{"formula": "BIn3P4", "sg": "Amm2, orthorhombic", "xc": "B3PW91", "calculated smallest direct gap [eV]": 1.095}
{"formula": "Co4IrTa", "sg": "F-43m, cubic", "case": "under biaxial strain of +1.5% in the (001) plane, other dimensions fixed", "xc": "DFT-LDA", "remark": "doubtful", "magnetocrystalline anisotropy (positive for an easy axis) [meV/atom]": 0.038, "magnetocrystalline anisotropy per volume (positive for an easy axis) [MJ/m³]": 0.521, "orbital moment of the most magnetic element [μB]": 0.046, "energy relative to the unstrained cell [meV/atom]": 9.860, "mean in-plane stress, positive in tension [GPa]": 8.915}
{"formula": "DyRu2Pb2", "sg": "I4/mmm", "xc": "DFT (PBEsol)", "volume [Å³ per atom]": 22.5}
{"formula": "CoPdSi2", "sg": "Pmc21, orthorhombic", "xc": "DFT (PBEsol)", "volume [Å³ per atom]": 12.9}
{"formula": "CuHfRu2", "sg": "P4/mmm, tetragonal", "xc": "hybrid DFT (HSE06)", "density of states within about 0.2 eV of the Fermi level [states/eV per atom]": 0.623, "mean Fermi velocity [10⁵ m/s]": 6.980}
{"formula": "CoFePdPt", "sg": "Pmmm, orthorhombic", "xc": "r²SCAN-L", "net moment [μB per atom]": 1.39}
{"formula": "ordered H3In0.5Ga0.5NF3", "sg": "Cm, monoclinic", "case": "-2% equibiaxial strain in (001)", "xc": "DFT-LDA", "mean electron mass [electron masses]": 0.56}
{"formula": "HfSc3Zn4", "sg": "P4/mmm, tetragonal", "xc": "DFT (r2SCAN)", "energy of formation [eV per atom]": -0.37}